{"formula": "BaTiTeO6", "sg": "P312", "xc": "HSE06", "calculated band gap [eV]": 4.16}
{"formula": "GePN3", "sg": "No. 9", "case": "(010) surface plane", "xc": "r²SCAN", "surface energy [J/m2]": 1.25}